Computed values

According to ωB97M-V//ωB97X-D3(BJ), the gas-phase dissociative ionization e⁻ + V(SiMe3)Cl3 → VCl3 + SiMe3⁺ + 2 e⁻ (remark: not checked against measurements) has a thermodynamic energy threshold E_thr at 0 K of 7.78 eV.
According to CCSD(T)//ωB97X-D3(BJ), the gas-phase dissociative ionization e⁻ + CuCl(NMe3) → Cu(NMe3)⁺ + Cl + 2 e⁻ (remark: not checked against measurements) has a thermodynamic energy threshold E_thr at 0 K of 10.59 eV.
According to ωB97M-V//ωB97X-D3(BJ), the gas-phase ion-pair formation e⁻ + SiBr(NMe2)2 → SiBr(NMe2)⁻ + NMe2⁺ (rearranged) + e⁻ (remark: not checked against measurements) has a thermodynamic energy threshold E_thr at 0 K of 7.25 eV.
At the PBE0-D3(BJ)//ωB97X-D3(BJ) level, the gas-phase dissociative ionization e⁻ + PdCl2(cod) → PdCl(cod) + Cl⁺ + 2 e⁻ (cod: 1,5-cyclooctadiene) (remark: not checked against measurements) shows a thermodynamic energy threshold E_thr at 0 K of 15.90 eV.
According to CCSD(T)//ωB97X-D3(BJ), the gas-phase dissociative electron attachment e⁻ + InCl2(NEtMe) → InCl2⁻ + NEtMe (remark: not checked against measurements) has a thermodynamic energy threshold E_thr at 0 K of -0.86 eV.
At the CCSD(T)//ωB97X-D3(BJ) level, the gas-phase dissociative ionization e⁻ + SbMe2(tBu) → SbMe(tBu) + CH3⁺ + 2 e⁻ (remark: not checked against measurements) shows a thermodynamic energy threshold E_thr at 0 K of 12.32 eV.
At the ωB97M-V//ωB97X-D3(BJ) level, the H⁻ + SbH(NiPr2)⁺ ion-pair channel of gas-phase SbH2(NiPr2) under electron impact (remark: not checked against measurements) shows a thermodynamic energy threshold E_thr at 0 K of 8.35 eV.
According to r2SCAN-D4//ωB97X-D3(BJ), the gas-phase ion-pair formation e⁻ + Mn(OH)(Me-amd) → Mn(OH)⁺ + Me-amd⁻ + e⁻ (Me-amd: N,N'-dimethylacetamidinato) (remark: not checked against measurements) has a thermodynamic energy threshold E_thr at 0 K of 9.58 eV.
According to CCSD(T)//ωB97X-D3(BJ), Cl-atom loss on electron ionization of gaseous WCl4(NH2) (products: WCl3(NH2)⁺ + Cl + 2 e⁻) (remark: not checked against measurements) has a thermodynamic energy threshold E_thr at 0 K of 10.70 eV.
At the ωB97M-V//ωB97X-D3(BJ) level, the gas-phase ion-pair formation e⁻ + Mg(NH2)(NHtBu) → Mg(NHtBu)⁺ (rearranged) + NH2⁻ + e⁻ (remark: not checked against measurements) shows a thermodynamic energy threshold E_thr at 0 K of 9.53 eV.
At the B2GP-PLYP-D3(BJ)//ωB97X-D3(BJ) level, the gas-phase dissociative ionization e⁻ + HfF(NMe2)2 → HfF(NMe2) + NMe2⁺ (rearranged) + 2 e⁻ (remark: not checked against measurements) shows a thermodynamic energy threshold E_thr at 0 K of 9.60 eV.
At the ωB97M-V//ωB97X-D3(BJ) level, gas-phase CO⁺ formation via e⁻ + Co(CF3)(CO)4 → Co(CF3)(CO)3 + CO⁺ + 2e⁻ (remark: not checked against measurements; a ground state's spin is unsure) shows a thermodynamic energy threshold E_thr at 0 K of 15.41 eV.
According to PBE0-D3(BJ)//ωB97X-D3(BJ), the gas-phase dissociative ionization e⁻ + GaH(NMe2) → GaH + NMe2⁺ (rearranged) + 2 e⁻ (remark: not checked against measurements) has a thermodynamic energy threshold E_thr at 0 K of 7.51 eV.
At the CCSD(T)//ωB97X-D3(BJ) level, the gas-phase dissociative electron attachment e⁻ + Y(NH2)(NMe2)2 → Y(NMe2)2 + NH2⁻ (remark: not checked against measurements) shows a thermodynamic energy threshold E_thr at 0 K of 3.42 eV.
At the CCSD(T)//ωB97X-D3(BJ) level, the gas-phase dissociative ionization e⁻ + SnH(NMe2) → SnH + NMe2⁺ (rearranged) + 2 e⁻ (remark: not checked against measurements) shows a thermodynamic energy threshold E_thr at 0 K of 8.52 eV.
At the ωB97M-V//ωB97X-D3(BJ) level, the gas-phase ion-pair formation e⁻ + SbCl3(NHMe2) → SbCl2(NHMe2)⁺ + Cl⁻ + e⁻ (remark: not checked against measurements) shows a thermodynamic energy threshold E_thr at 0 K of 6.00 eV.